DFT results

r2SCAN+rVV10 with HSE06 band edges run on P4/nmm Ta₂Se(001)/P6₃mc AlN(101̄0) contact (remark: this method failed a lab check: a barrier's change between two metals on one substrate) finished: electron barrier = 3.23 eV, hole barrier = 2.41 eV
r2SCAN+rVV10 with HSE06 band edges run on ML MoSSe (Se side down) supported on Tl(101̄0) (remark: this method failed a lab check: a barrier's change between two contacts, against spectra) finished: electron barrier = 0.484 eV, hole barrier = 1.46 eV
r2SCAN+rVV10 with HSE06 band edges run on Fm-3m Ca(111) on Pnma LaYO3(100), fit 2 (remark: this method failed a lab check: a barrier's change between two metals on one substrate) finished: electron barrier = 1.54 eV, hole barrier = 4.82 eV
r2SCAN+rVV10 with HSE06 band edges run on Fm-3m Au(111) on P-31m BaSb2O6(10-11) (remark: this method failed a lab check: a barrier's change between two metals on one substrate) finished: electron barrier = 1.49 eV, hole barrier = 3.38 eV